Calculated properties

Sr₂GeSe₄ (space group P2₁, monoclinic)
functional: r2SCAN+rVV10 and r2SCAN
C46: -0.6 GPa

Ga₂Te₂Se (space group Cc, monoclinic)
functional: r2SCAN+rVV10 and r2SCAN
C46: 1.3 GPa

Ag₂IF·H₂O (space group P2₁, monoclinic)
functional: r2SCAN+rVV10 and r2SCAN
C11: 43.4 GPa
C12: 35.6 GPa
C13: 26.5 GPa
C22: 68.8 GPa
C23: 33.2 GPa
C33: 45.6 GPa

Gd₄Al₄O₁₁ (space group Pm, monoclinic)
functional: r2SCAN and PBEsol
C46: 0.2 GPa

TiMnCoSi (space group F4̄3m, cubic)
functional: r2SCAN
C11: 456 GPa
C12: 131 GPa
C44: 149 GPa

β-Ga2Se3 (space group Cc)
functional: r2SCAN
C11: 68.5 GPa
C12: 19.8 GPa
C13: 15.2 GPa
C22: 59.0 GPa
C23: 13.0 GPa
C33: 91.5 GPa

Zn2GeSiN4 (space group P21)
functional: r2SCAN
C11: 362 GPa
C12: 94.1 GPa
C13: 138 GPa
C22: 414 GPa
C23: 106 GPa
C33: 348 GPa

InSbS (space group Cm)
functional: r2SCAN+rVV10 and r2SCAN
C44: 24.6 GPa
C55: 19.0 GPa
C66: 22.6 GPa
C15: 7.3 GPa
C25: 8.7 GPa
C35: -0.8 GPa

BaAg₂GeS₄ (space group I222, orthorhombic)
functional: r2SCAN
C44: 16.8 GPa
C55: 18.6 GPa
C66: 23.4 GPa

Gd₃MnGaS₇ (space group P6₃, hexagonal)
functional: r2SCAN and HSE06
C11: 111 GPa
C12: 34.0 GPa
C13: 44.4 GPa
C33: 92.9 GPa
C44: 41.1 GPa

AuGaS₂ (space group Cc, monoclinic)
functional: r2SCAN
C46: 4.9 GPa

Mg₂CdZn₂Te₅ (space group I4̄m2, tetragonal)
functional: r2SCAN+rVV10 and r2SCAN
C11: 71.3 GPa
C12: 22.9 GPa
C13: 37.2 GPa
C33: 60.2 GPa
C44: 22.0 GPa
C66: 10.0 GPa

HfTe5 (space group Cm)
functional: r2SCAN+rVV10 and r2SCAN
C11: 55.2 GPa
C12: 17.0 GPa
C13: 3.8 GPa
C22: 88.2 GPa
C23: 9.1 GPa
C33: 29.9 GPa

orthorhombic lanthanum dititanate (space group Cmc2₁, orthorhombic)
functional: r2SCAN
C44: 46.7 GPa
C55: 120 GPa
C66: 75.3 GPa

HgGa₄As₄S (space group R3m, rhombohedral)
functional: r2SCAN
C11: 127 GPa
C12: 39.7 GPa
C13: 35.9 GPa
C33: 149 GPa
C44: 35.1 GPa
C14: -11.7 GPa

ZnBeTe₂ (space group Pmn2₁, orthorhombic)
functional: r2SCAN+rVV10 and r2SCAN
C11: 101 GPa
C12: 38.7 GPa
C13: 24.4 GPa
C22: 105 GPa
C23: 26.5 GPa
C33: 119 GPa